First-principles data

SrMgNiH4 (P213, #198) by GW (G₀W₀@r2SCAN) => calculated Eg 3.0 eV
CaRuF6 (R-3) by DFT-r2SCAN => one-dimensional rms displacement of Ca atoms at 298 K 0.143 Å, one-dimensional rms displacement of Ru atoms at 298 K 0.126 Å, one-dimensional rms displacement of F atoms at 298 K 0.172 Å
Sc2Mg2Ag2AuIn (P-4m2), 197Au Mössbauer spectrum by DFT-r2SCAN => quadrupolar splitting for Au -0.08 mm/s, electric field gradient Vzz at Au -0.74 ×10²¹ V/m², quadrupole asymmetry parameter for gold 0.00
ScMn2B6 (Immm, #71) by r2SCAN with spin–orbit coupling => orbital contribution to the Mn magnetic moment with spins oriented along the c axis -0.004 μB, orbital magnetic moment of manganese with spins along the a axis 0.004 μB